Computed values

r2SCAN+D3(BJ) predicts that TiZrHf2O8 (C222) has an atomic volume of 13.4 Å^3/atom.